Q: What does DD-RSH-CAM with spin-orbit coupling give for CaZn(AsO4)(OH) in P212121?
A: The calculated excess of the smallest direct bandgap over the fundamental bandgap at the DD-RSH-CAM level is 0.00 eV.

Task: estimate the DD-RSH-CAM with spin-orbit coupling result for zinc-blende ZnS in F4̄3m, cubic.
Answer: calculated excess of the smallest direct bandgap over the fundamental bandgap at the DD-RSH-CAM level 0.00 eV

Q: What does DD-RSH-CAM with spin-orbit coupling give for Lu₃AlO₆ in R3̄, rhombohedral?
A: The calculated excess of the smallest direct bandgap over the fundamental bandgap at the DD-RSH-CAM level is 0.17 eV.

Task: estimate the DD-RSH-CAM with spin-orbit coupling result for Zn₂VIO₇ in Pc, monoclinic.
Answer: calculated excess of the smallest direct bandgap over the fundamental bandgap at the DD-RSH-CAM level 0.00 eV

Q: What does DD-RSH-CAM with spin-orbit coupling give for Cu₂CdSiTeSe₃ in Cm, monoclinic?
A: The calculated excess of the smallest direct bandgap over the fundamental bandgap at the DD-RSH-CAM level is 0.00 eV.

Task: estimate the DD-RSH-CAM result for CaBeO₂ in P3₁21, trigonal.
Answer: calculated excess of the smallest direct bandgap over the fundamental bandgap at the DD-RSH-CAM level 0.22 eV

Q: What does DD-RSH-CAM with spin-orbit coupling give for K₂Zn₃SiAs₄ in C222, orthorhombic?
A: The calculated excess of the smallest direct bandgap over the fundamental bandgap at the DD-RSH-CAM level is 0.00 eV.

Task: estimate the DD-RSH-CAM result for Sc₂Ti₂O₇ in C2/m, monoclinic.
Answer: calculated excess of the smallest direct bandgap over the fundamental bandgap at the DD-RSH-CAM level 0.11 eV

Q: What does DD-RSH-CAM give for MgAlON in Pca21?
A: The calculated excess of the smallest direct bandgap over the fundamental bandgap at the DD-RSH-CAM level is 0.00 eV.

Task: estimate the DD-RSH-CAM with spin-orbit coupling result for CaPbTeO₆ in P312, trigonal.
Answer: calculated excess of the smallest direct bandgap over the fundamental bandgap at the DD-RSH-CAM level 0.18 eV

Q: What does DD-RSH-CAM with spin-orbit coupling give for Bi2Si3O9 in P63/m?
A: The calculated excess of the smallest direct bandgap over the fundamental bandgap at the DD-RSH-CAM level is 0.00 eV.

Q: What does DD-RSH-CAM with spin-orbit coupling give for Ga₄GeSb₂Te in I4̄2m, tetragonal?
A: The calculated excess of the smallest direct bandgap over the fundamental bandgap at the DD-RSH-CAM level is 0.03 eV.

Q: What does DD-RSH-CAM with spin-orbit coupling give for dirubidium tungstate (Rb₂WO₄) in C2/m, monoclinic?
A: The calculated excess of the smallest direct bandgap over the fundamental bandgap at the DD-RSH-CAM level is 0.14 eV.

Q: What does DD-RSH-CAM with spin-orbit coupling give for β-Ge3N4 in P63/m?
A: The calculated excess of the smallest direct bandgap over the fundamental bandgap at the DD-RSH-CAM level is 0.00 eV.

Q: What does DD-RSH-CAM with spin-orbit coupling give for HgZn2S3 in Cc?
A: The calculated excess of the smallest direct bandgap over the fundamental bandgap at the DD-RSH-CAM level is 0.00 eV.

Task: estimate the DD-RSH-CAM with spin-orbit coupling result for Hg₂GeSe₄ in I4̄, tetragonal.
Answer: calculated excess of the smallest direct bandgap over the fundamental bandgap at the DD-RSH-CAM level 0.00 eV

Task: estimate the DD-RSH-CAM with spin-orbit coupling result for beryllium telluride (BeTe) in F4̄3m, cubic.
Answer: calculated excess of the smallest direct bandgap over the fundamental bandgap at the DD-RSH-CAM level 1.78 eV

Q: What does DD-RSH-CAM with spin-orbit coupling give for MgHgSi2P4 in I-4?
A: The calculated excess of the smallest direct bandgap over the fundamental bandgap at the DD-RSH-CAM level is 0.00 eV.

Q: What does DD-RSH-CAM with spin-orbit coupling give for Mg₄Te₃S in Pmm2, orthorhombic?
A: The calculated excess of the smallest direct bandgap over the fundamental bandgap at the DD-RSH-CAM level is 0.00 eV.

Q: What does DD-RSH-CAM with spin-orbit coupling give for Mg4CdSe5 in Cmc21?
A: The calculated excess of the smallest direct bandgap over the fundamental bandgap at the DD-RSH-CAM level is 0.00 eV.

Q: What does DD-RSH-CAM with spin-orbit coupling give for chalcopyrite BeGeP₂?
A: The calculated excess of the smallest direct bandgap over the fundamental bandgap at the DD-RSH-CAM level is 0.25 eV.

Q: What does DD-RSH-CAM with spin-orbit coupling give for SrAl4O7 in C2/c?
A: The calculated excess of the smallest direct bandgap over the fundamental bandgap at the DD-RSH-CAM level is 0.00 eV.

Q: What does DD-RSH-CAM with spin-orbit coupling give for Mg2HgSeS2 in Cmc21?
A: The calculated excess of the smallest direct bandgap over the fundamental bandgap at the DD-RSH-CAM level is 0.00 eV.

Q: What does DD-RSH-CAM with spin-orbit coupling give for BaSn₃O₄ in P6̄2c, hexagonal?
A: The calculated excess of the smallest direct bandgap over the fundamental bandgap at the DD-RSH-CAM level is 0.00 eV.